{"formula": "monoclinic (P21/c) ZrO2 with Al on 3.12% of the cation sites and V on 3.12% of the cation sites", "case": "stress-free, one quasi-random Zr30AlVO64 cell", "xc": "HSE06 on r2SCAN+rVV10 geometries", "remark": "not checked against measurements", "highest filled level relative to the polar Pca21 phase's (aligned at the anions) [eV]": 0.03, "lowest empty level relative to the polar Pca21 phase's (aligned at the anions) [eV]": 0.06}
{"formula": "non-polar orthorhombic (Pbcn) Hf0.5Zr0.5O2 with La on 6.25% of the cation sites and Cl on 3.12% of the anion sites", "case": "stress-free, one quasi-random Hf15Zr15La2O62Cl2 cell", "xc": "HSE06 on r2SCAN+rVV10 geometries", "remark": "not checked against measurements", "highest filled level relative to the polar Pca21 phase's (aligned at the anions) [eV]": -0.23, "lowest empty level relative to the polar Pca21 phase's (aligned at the anions) [eV]": 0.15}
{"formula": "(Sc, P):Hf0.5Zr0.5O2, antipolar orthorhombic Pbca, Sc/(all cations) = 6.25%, P/(all cations) = 6.25%", "case": "σ = 0, single SQS configuration, Hf14Zr14Sc2P2O64", "xc": "HSE06 on r2SCAN+rVV10 geometries", "remark": "not checked against measurements", "highest filled level relative to the polar Pca21 phase's (aligned at the anions) [eV]": 0.18, "lowest empty level relative to the polar Pca21 phase's (aligned at the anions) [eV]": -0.13}
{"formula": "antipolar orthorhombic (Pbca) ZrO2 with Sr on 6.25% of the cation sites and Mo on 6.25% of the cation sites", "case": "stress-free, one quasi-random Zr28Sr2Mo2O64 cell", "xc": "HSE06 on r2SCAN+rVV10 geometries", "remark": "not checked against measurements", "highest filled level relative to the polar Pca21 phase's (aligned at the anions) [eV]": 0.03, "lowest empty level relative to the polar Pca21 phase's (aligned at the anions) [eV]": -0.16}
{"formula": "Sr-doped m-HfO2 (space group P21/c), 3.12 cat.% Sr, with 1.56% compensating and 3.12% uncompensated vacancies on the O sites", "case": "σ = 0, single SQS configuration, Hf31SrO61", "xc": "HSE06 on r2SCAN+rVV10 geometries", "remark": "not checked against measurements", "highest filled level relative to the polar Pca21 phase's (aligned at the anions) [eV]": 0.68, "lowest empty level relative to the polar Pca21 phase's (aligned at the anions) [eV]": -0.02}
{"formula": "tetragonal (P42/nmc) Hf0.5Zr0.5O2 co-doped with 3.12 at.% Ca and 3.12 at.% W (cation basis)", "case": "σ = 0, single SQS configuration, Hf15Zr15CaWO64", "xc": "HSE06 on r2SCAN+rVV10 geometries", "remark": "not checked against measurements", "highest filled level relative to the polar Pca21 phase's (aligned at the anions) [eV]": -0.16, "lowest empty level relative to the polar Pca21 phase's (aligned at the anions) [eV]": 0.25}
{"formula": "non-polar Pbcn phase of Hf0.5Zr0.5O2 with 9.38% of the cations replaced by Sc and 9.38% by V", "case": "σ = 0, single SQS configuration, Hf13Zr13Sc3V3O64", "xc": "HSE06 on r2SCAN+rVV10 geometries", "remark": "not checked against measurements", "highest filled level relative to the polar Pca21 phase's (aligned at the anions) [eV]": -0.24, "lowest empty level relative to the polar Pca21 phase's (aligned at the anions) [eV]": 0.35}